DFT results

r2SCAN predicts that a (100) slab of CuScHf2N4 in Cmmm, No. 65 has a surface energy per unit area of 1.15 J/m^2.